Calculated properties

Within HSE06, a N_O center in hafnium zirconate (HfZrO₄) (space group Pc, #7) (on the O sublattice with 2 Hf and 1 Zr neighbours, average bond length 2.11 Å, total magnetization 0 μB for q = +1 and 1 μB for q = 0) (remark: a lower electronic state was found; one charge is never the lowest (negative U); one vibration describes it poorly; from an extrapolated curve; such barriers missed their lab check, and real ones can be far lower) is found to have a classical electron-capture energy barrier from the crossing of the configuration-coordinate curves, initial charge +1 of 0.03 eV and a non-radiative electron-capture barrier by Marcus theory, starting from charge state +1 of 0.02 eV. Within DD-r2SCAN, the (Nᵢ + Ti_Hf) complex in monoclinic hafnium(IV) oxide (space group P2₁/c, #14) (overall spin moment 1 μB when the defect charge is 0, 0 μB when it is -1) (remark: one charge is never the lowest (negative U); the host also self-traps holes; from an extrapolated curve; such barriers missed their lab check, and real ones can be far lower) is found to have a hole capture barrier Eb (classical, CCD, initial charge state q = -1) of 0.48 eV.